First-principles data

compound & space group & system & theory & remark & result \\
\hline
orthorhombic ScV$_{2}$Ni$_{2}$N$_{5}$ & Cmmm, no. 65 & - & PBEsol & - & density 4.055 g/cc; mean distance to the closest neighbouring atom 1.783 angstrom; a-axis lattice constant 8.752 angstrom; cell length b 9.393 angstrom; unit-cell edge length c 3.330 angstrom; average bond length from V to its 3 closest atoms 1.806 angstrom \\
monoclinic Bi$_{4}$S$_{4}$I$_{3}$Cl & Pm, no. 6 & - & SevenNet-0+D3(BJ) (machine-learned potential) & - & G$_{H}$ 9.15 GPa; E$_{VRH}$ 24.15 GPa; maximum phonon frequency at Γ (simulation cell) 269.0 cm-1; mixing energy relative to BiSCl and BiSI in the Pnma structure 6.652 meV/atom; ν$_{VRH}$ 0.320; aggregate compressional wave velocity V$_{P}$ 2.280 km s⁻¹ \\
monoclinic WMoTe$_{4}$ & P2$_{1}$/m, no. 11 & Cl on the Te site (site 3 of 4), 1-in-16 replacement & r2SCAN+rVV10 & doubtful: it includes the strain energy of another functional's geometry & substitution energy E$_{sub}$ -0.49 eV \\
rhombohedral In$_{2}$SeS & R3m, no. 160 & - & PBE0@PBE & - & calculated minimum vertical band gap 1.533 eV \\
Zn3SSeTe & P3m1, #156 & neutral antisite S on the Se sublattice, 24-site supercell & r2SCAN & - & calculated maximum gap around the Fermi energy 0.840 eV; calculated E$_{gap}$ (HOMO-LUMO) 0.840 eV \\
monoclinic AlBP$_{2}$ & C2/m, no. 12 & - & PBEsol & - & a-axis lattice constant 11.88 angstrom; cell length b 3.416 angstrom; unit-cell edge length c 6.209 angstrom; β (conventional cell) 99.04 degrees \\
ε-ZrH$_{2}$ & I4/mmm, no. 139 & N on the H site, 1-in-32 replacement & r2SCAN & - & density of electronic states g(E) within roughly 0.4 eV on either side of the Fermi level 0.278 states/eV per atom \\
tetragonal Al$_{4}$PSbAs$_{2}$ & I-4, no. 82 & - & PBEsol & - & density 3.594 g/cc; mean distance to the closest neighbouring atom 2.446 angstrom; a-axis lattice constant 5.750 angstrom; unit-cell edge length c 11.47 angstrom; average bond length from As to its 4 closest atoms 2.470 angstrom; average bond length from Sb to its 4 closest atoms 2.620 angstrom \\
cubic ZnCd$_{3}$Te$_{4}$ & P-43m, no. 215 & neutral Li at an interstitial site, 32-atom supercell, elemental reference states & PBE+D3 & doubtful: it includes the strain energy of another functional's geometry & formation enthalpy 0.34 eV \\
orthorhombic In$_{2}$BAs$_{3}$ & Imm2, no. 44 & (100) slab, 3.9 Å thin film & PW91 & - & CBM depth below vacuum 3.78 eV \\
half-Heusler MnPtSb & - & (110) slab, 6.5 Å thin film & PBEsol & - & maximum atom-resolved spin moment 3.905 Bohr magnetons \\
monoclinic ZrTiO$_{4}$ & P2$_{1}$, no. 4 & (001) slab, 10.1 Å thin film & PBEsol & - & surface energy σ 2.34 J/m^2 \\
PdAu & - & slab cut parallel to the (11-20) plane, ~7 Å thick ({110} of the parent cubic lattice), outermost Pd replaced by Ni & PBEsol & - & E$_{vac}$ − E$_{F}$ 5.05 eV \\
tetragonal SrRu$_{2}$As$_{2}$ & I4/mmm, no. 139 & - & PBE & - & density of electronic states g(E) within roughly 0.2 eV on either side of the Fermi level 0.338 states/eV per atom \\
tetragonal Si$_{5}$C & I-4m2, no. 119 & - & LDA & - & calculated E$_{gap}$ 0.00 eV \\
SiO2 & - & (110) film, about 12 Å thick & LDA & - & VBM depth below vacuum 8.06 eV \\
cubic TaC & - & neutral vacancy on the C sublattice, calculated in a cell of 32 atoms & PBE & - & mean outward displacement of first-shell atoms from the defect site 0.044 angstrom; maximum host-atom displacement 0.044 angstrom \\
NbWS3Te & P3m1 & Cl substituting for S (site 2 of 3), 1 in 12 & MACE-MPA-0 (machine-learned potential) & doubtful: it includes the strain energy of another functional's geometry & substitution energy E$_{sub}$ -0.57 eV \\
MnBi$_{2}$Te$_{4}$ & - & neutral Bi on the Mn site in a sheet, 28-atom supercell, elemental reference states & PBEsol & - & formation enthalpy 0.07 eV \\
hexagonal MnPdGe & P-62m, no. 189 & (10-10) slab, 10.2 Å thin film & r2SCAN & - & net magnetic moment μ 1.26 μB per atom \\
Pb2SSe & P3m1 & (11-20) surface, 5.0 Å film & PET-OMat-S (machine-learned potential) & - & surface energy σ 0.15 J/m^2 \\
hexagonal WMoN$_{2}$ & P6$_{3}$/mmc, no. 194 & (11-20) slab, 4.2 Å thin film & LDA & - & E$_{vac}$ − E$_{F}$ 4.40 eV \\
covellite CuS & - & P on the S site (5-fold site), 1-in-18 replacement & PBEsol & - & a-axis lattice constant 3.741 angstrom; unit-cell edge length c 16.21 angstrom; avg. dopant–NN distance (5 neighbors) 2.193 angstrom; change in average atomic volume -0.044 % \\
rhombohedral TlBiS$_{2}$ & R-3m, no. 166 & (11-20) slab, 4.1 Å thin film & PET-OMAD-S (machine-learned potential) & - & surface energy σ 0.27 J/m^2 \\
orthorhombic ScTaGe$_{4}$ & F222, no. 22 & (110) slab, 6.7 Å thin film & MACE-MPA-0 (machine-learned potential) & - & surface energy σ 1.29 J/m^2 \\
orthorhombic ZrMoIr$_{2}$Si$_{2}$ & Pmc2$_{1}$, no. 26 & (010) slab, 14.5 Å thin film & r2SCAN+rVV10 & doubtful: it includes the strain energy of another functional's geometry & surface energy σ 2.95 J/m^2 \\
monoclinic In$_{2}$Ga$_{3}$P$_{2}$As$_{3}$ & Cm, no. 8 & neutral vacancy on the Ga sublattice (next to 2 As and 2 P), 30-atom supercell, elemental reference states & PET-OMat-S (machine-learned potential) & - & formation enthalpy 3.52 eV \\
tetradymite-type Sb$_{2}$SeTe$_{2}$ & R-3m, no. 166 & Ti on the Sb site, 3.85% Ti-doped & LDA & doubtful: the moment doesn't fit the electron count, so bands are partly filled on this k-mesh & total magnetization of the cell 0.749 Bohr magnetons; maximum atom-resolved spin moment 0.552 Bohr magnetons \\
rhombohedral Al$_{2}$SeS & R3m, no. 160 & Cl on the S site (site 1 of 2), 1-in-8 replacement & MACE-MPA-0+D3(BJ) (machine-learned potential) & - & substitution energy E$_{sub}$ 0.30 eV \\
δ′-Ti$_{2}$N & I4$_{1}$/amd, no. 141 & neutral vacancy on the Ti sublattice, supercell of 30 atoms, under titanium-rich conditions & PET-MAD-S 1.6 (machine-learned potential) & - & formation enthalpy 3.74 eV \\
Ge2SiN4 & Pm & C substituting for N (site 1 of 8), 1 in 16 & LDA & - & substitution energy E$_{sub}$ 3.64 eV \\
tetragonal ScInGa$_{2}$Al$_{4}$N$_{8}$ & I4mm, no. 107 & - & PBE & - & atomic volume 9.9 Å^3/atom \\